{"formula": "a 4-layer stack of H-MoTe2 in AbA CaC AcA CbC stacking", "case": "sites lettered from the bottom, anions in capitals", "xc": "rev-vdW-DF2", "remark": "not checked against measurements", "atom-averaged electrostatic potential of layer 2 minus that of layer 1 (counting from the bottom) [mV]": 64.2, "atom-averaged electrostatic potential of layer 3 minus that of layer 2 (counting from the bottom) [mV]": 0.0, "atom-averaged electrostatic potential of layer 4 minus that of layer 3 (counting from the bottom) [mV]": -64.2}
{"formula": "5-layer stack of BN in Ab Bc Ab Bc Ab stacking", "case": "bottom-up stacking notation, uppercase anions", "xc": "optB86b-vdW", "remark": "not checked against measurements", "atom-averaged electrostatic potential of layer 2 minus that of layer 1 (counting from the bottom) [mV]": 157.0, "atom-averaged electrostatic potential of layer 3 minus that of layer 2 (counting from the bottom) [mV]": -133.0, "atom-averaged electrostatic potential of layer 4 minus that of layer 3 (counting from the bottom) [mV]": 133.0, "atom-averaged electrostatic potential of layer 5 minus that of layer 4 (counting from the bottom) [mV]": -157.0}
{"formula": "4-layer stack of InSe in AbbA CaaC AbbA BaaB stacking", "case": "bottom-up stacking notation, uppercase anions", "xc": "optB86b-vdW", "remark": "not checked against measurements", "atom-averaged electrostatic potential of layer 2 minus that of layer 1 (counting from the bottom) [mV]": 30.2, "atom-averaged electrostatic potential of layer 3 minus that of layer 2 (counting from the bottom) [mV]": -12.8, "atom-averaged electrostatic potential of layer 4 minus that of layer 3 (counting from the bottom) [mV]": -19.6}
{"formula": "5-layer stack of WS2 in AbA BcB CaC AcA CaC stacking", "case": "bottom-up stacking notation, uppercase anions", "xc": "r2SCAN+rVV10", "remark": "not checked against measurements", "atom-averaged electrostatic potential of layer 2 minus that of layer 1 (counting from the bottom) [mV]": -46.8, "2D electron density gained by layer 2 from layer 1 beneath it [×10¹² cm⁻²]": 1.65, "atom-averaged electrostatic potential of layer 3 minus that of layer 2 (counting from the bottom) [mV]": -55.3, "2D electron density gained by layer 3 from layer 2 beneath it [×10¹² cm⁻²]": 1.71, "atom-averaged electrostatic potential of layer 4 minus that of layer 3 (counting from the bottom) [mV]": -0.9, "2D electron density gained by layer 4 from layer 3 beneath it [×10¹² cm⁻²]": -0.02}
{"formula": "5-layer MoS2 with AbA CaC AbA CaC AbA stacking", "case": "bottom-up stacking notation, uppercase anions", "xc": "optB86b-vdW", "remark": "not checked against measurements", "atom-averaged electrostatic potential of layer 2 minus that of layer 1 (counting from the bottom) [mV]": 65.8, "atom-averaged electrostatic potential of layer 3 minus that of layer 2 (counting from the bottom) [mV]": -56.8, "atom-averaged electrostatic potential of layer 4 minus that of layer 3 (counting from the bottom) [mV]": 56.8, "atom-averaged electrostatic potential of layer 5 minus that of layer 4 (counting from the bottom) [mV]": -65.8}
{"formula": "5-layer stack of WSe2 in AbA BcB CaC AcA BaB stacking", "case": "bottom-up stacking notation, uppercase anions", "xc": "rev-vdW-DF2 with spin-orbit coupling", "remark": "not checked against measurements", "atom-averaged electrostatic potential of layer 2 minus that of layer 1 (counting from the bottom) [mV]": -42.3, "atom-averaged electrostatic potential of layer 3 minus that of layer 2 (counting from the bottom) [mV]": -52.2, "atom-averaged electrostatic potential of layer 4 minus that of layer 3 (counting from the bottom) [mV]": -0.1, "atom-averaged electrostatic potential of layer 5 minus that of layer 4 (counting from the bottom) [mV]": 41.6}
{"formula": "a 4-layer stack of MoSe2 in AbA BaB AbA BaB stacking", "case": "sites lettered from the bottom, anions in capitals", "xc": "rev-vdW-DF2 with spin-orbit coupling", "remark": "not checked against measurements", "atom-averaged electrostatic potential of layer 2 minus that of layer 1 (counting from the bottom) [mV]": 9.5, "atom-averaged electrostatic potential of layer 3 minus that of layer 2 (counting from the bottom) [mV]": 0.0, "atom-averaged electrostatic potential of layer 4 minus that of layer 3 (counting from the bottom) [mV]": -9.5}
{"formula": "stack of α-In2Se3-type Ga2Se3 (fourfold side up), α-In2Se3-type Ga2Se3 (fourfold side down) and α-In2Se3-type Ga2Se3 (fourfold side down) (bottom to top) in AcBbA BaAcB AbBcA stacking", "case": "bottom-up stacking notation, uppercase anions", "xc": "rev-vdW-DF2 with spin-orbit coupling", "remark": "not checked against measurements; rough, as the gap is nearly or fully closed", "atom-averaged electrostatic potential of layer 2 minus that of layer 1 (counting from the bottom) [mV]": 106.5, "atom-averaged electrostatic potential of layer 3 minus that of layer 2 (counting from the bottom) [mV]": -789.4}
{"formula": "3-layer stack of GaS in AbbA CaaC AbbA stacking", "case": "bottom-up stacking notation, uppercase anions", "xc": "r2SCAN+rVV10", "remark": "not checked against measurements", "atom-averaged electrostatic potential of layer 2 minus that of layer 1 (counting from the bottom) [mV]": 16.5, "2D electron density gained by layer 2 from layer 1 beneath it [×10¹² cm⁻²]": -0.54, "atom-averaged electrostatic potential of layer 3 minus that of layer 2 (counting from the bottom) [mV]": -16.5, "2D electron density gained by layer 3 from layer 2 beneath it [×10¹² cm⁻²]": 0.54}